Calculated properties

When bis(ethylcyclopentadienyl)ruthenium adsorbed on a full inhibitor layer of dichlorodimethylsilane (bound by SiMe2Cl2 + H* → SiC2H6Cl* + HCl; 2.8 per nm²), less one molecule per cell, on amorphous SiO2 with 4.1 OH per nm² (1.45 nm² cell) is calculated with r2SCAN+rVV10 (remark: not checked against measurements; one patch of a glass that a learned potential made; the slab has a lower form), the energy of molecular adsorption, with negative values meaning bound is -0.84 eV.